1. (10-10)-oriented hexagonal Ca2Cu3Ga surface [P6_3/mmc, hexagonal], thickness t = 13.8 Å: r2SCAN+D3(BJ) workfunction 2.41 eV
2. Ag8Ge, (100) thin film, ~9 Å thick: DFT (r2SCAN) workfunction 4.23 eV
3. (1 1 0)-oriented tetragonal Mn2Al surface [I4/mmm, tetragonal], thickness t = 9.7 Å: DFT (PBEsol) workfunction 4.89 eV
4. (10-10)-oriented rhombohedral KBiTe2 surface [R-3m, rhombohedral], thickness t = 5.2 Å: DFT (LDA) (remark: doubtful) workfunction 4.91 eV
5. TaMo2Si6 [C2/m], (100) surface, 5.9 Å film: DFT (PBEsol) workfunction 4.97 eV
6. PtCu [Pmc21], (110) surface, 7.9 Å film: hybrid DFT (HSE06) workfunction 4.94 eV
7. (0 1 0)-oriented monoclinic TaNbMoP3 surface [Cm, monoclinic], thickness t = 6.5 Å: DFT (PBEsol) workfunction 4.29 eV
8. (1 1 0)-oriented orthorhombic Ni3Sn2Sb surface [Cmcm, orthorhombic], thickness t = 11.8 Å: r2SCAN+rVV10 workfunction 4.67 eV
9. (0001)-oriented rhombohedral Ca4Pt2Pd surface [R-3m, rhombohedral], thickness t = 7.9 Å: DFT (PBEsol) workfunction 2.50 eV
10. Zr3TaSe8, neutral Zr monovacancy (site 2 of 2) in a sheet, 36-site supercell: optPBE-vdW workfunction 5.89 eV
11. (1 1 0)-oriented tetragonal VW2GeSi5 surface [I4mm, tetragonal], thickness t = 9.0 Å: r2SCAN+SOC workfunction 4.28 eV
12. (11-20)-oriented rhombohedral In3Te surface [R-3m, rhombohedral], thickness t = 8.2 Å: hybrid DFT (HSE06) workfunction 3.95 eV
13. La3FeC3 [Cmcm], (110) surface, 13.4 Å film: HSE03 (remark: doubtful) workfunction 2.61 eV
14. (1 0 0)-oriented tetragonal TaP surface [I4_1md, tetragonal], thickness t = 6.6 Å: hybrid DFT (HSE06) workfunction 4.93 eV
15. (0 0 1)-oriented orthorhombic CrRu3 surface [Pmmn, orthorhombic], thickness t = 13.8 Å: optB88-vdW workfunction 4.61 eV
16. (1 0 0)-oriented tetragonal UPS surface [P4/nmm, tetragonal], thickness t = 3.7 Å: PBEsol+SOC workfunction 4.36 eV